Computed values

Calculations on LaKGeO4 [P4/nmm, tetragonal] with r²SCAN yield a ρ_calc of 5.468 g/cc, an average nearest-neighbor distance ⟨dNN⟩ of 2.111 angstrom, a lattice parameter a of 3.668 angstrom, a lattice constant c of 14.21 angstrom and a mean distance between the germanium site and the 5 closest atoms of 1.879 angstrom. Calculations on YSc2InP4 [I4/mmm] with PET-MAD-S 1.6 (machine-learned potential) yield a Hill-averaged shear modulus GH of 48.23 GPa, a Hill Young's modulus EH of 122.9 GPa, a C11 of 199.7 GPa, a C12 of 35.50 GPa, a C13 of 42.30 GPa and a C33 of 178.7 GPa. With PBE, we obtain for wurtzite InSb [P63mc, hexagonal] (+1.6% uniaxial strain parallel to [1-100]) an average Poisson strain of -0.412 %. Calculations on ZrTa2Si6 [C222, orthorhombic] with MACE-MPA-0 (machine-learned potential) yield a mean atomic volume of 15.0 A^3/atom.